DFT results

Al(CH3)2Cl* → Al(CH3)2* + Cl* on Al/Ni-terminated NiAl(110) by r2SCAN+rVV10//rev-vdW-DF2 (remark: this method puts whole depositions too far uphill) => reaction energy E_rxn, non-interacting separate adsorbates 0.05 eV